1. La2YScO6 (lanthanum yttrium scandium oxide) (space group Cm, No. 8): DFT-r2SCAN (remark: doubtful: the cell and its end members may not have kept one structure) formation energy referenced to the C2/m phases of LaYO3 and LaScO3 39.98 meV/atom